First-principles data

lead hafnium zirconium sulfide Pb₄HfZr₃S₁₂ (Pm, no. 6) by HSE03 (remark: doubtful: it includes the strain energy of another functional's geometry) → energy of mixing from PbZrS3 and PbHfS3 in the Pnma structure 0.246 meV/atom
In₂Ga₃AlSbAs₅ (Cm, no. 8) by PBEsol → mean distance from As to its 4 nearest neighbours 2.524 Å, mean distance from Sb to its 4 nearest neighbours 2.685 Å
(112̄0)-oriented Al₂PAs surface (R3m, no. 160), 3.9 Å film by PET-OMat-S (machine-learned potential) → surface energy 0.62 J/m²
w-boron nitride, oxygen atom occupying a nitrogen lattice site, 1 in 18 by PBE+D3 (remark: doubtful: it includes the strain energy of another functional's geometry) → substitution energy 3.42 eV
(110)-oriented chalcopyrite zinc silicon diphosphide surface (I4̄2d, no. 122), 5.7 Å film by r2SCAN → ionization potential 5.69 eV
WRh₃ intermetallic (P6₃/mmc, no. 194), neutral interstitial nitrogen, under +1% of biaxial strain in the (0001) plane, 24-atom cell by PW91 → density of states within about 0.4 eV of the Fermi level 0.772 states/eV per atom
alpha2-trititanium aluminide, neutral interstitial hydrogen, 24-atom cell, Al-rich by rSCAN (remark: doubtful: it includes the strain energy of another functional's geometry) → defect formation energy -0.79 eV
K2GeAs2 (Ibam), neutral Li interstitial, 30-atom cell, from the pure elements by PET-OMat-S (machine-learned potential) → defect formation energy -0.23 eV